Calculations on the recoil ejection of H from the surface of HF-treated Si(110) (starting termination of one H per top Si, uptake of 2.4 HF per nm²) (3.897 eV H recoil perpendicular to and away from the surface, site 0.70 Å below the outermost atom, 1 H–Si surface bond, cell area 1.25 nm², 0 K, one run) with r2SCAN molecular dynamics yield a restoring force on the hydrogen atom at t = 2.07 fs of 2.90 eV/Å, a restoring force on the hydrogen atom at t = 4.71 fs of 2.52 eV/Å, a restoring force on the hydrogen atom at t = 8.57 fs of 0.92 eV/Å and a restoring force on the hydrogen atom at t = 13.94 fs of 0.40 eV/Å.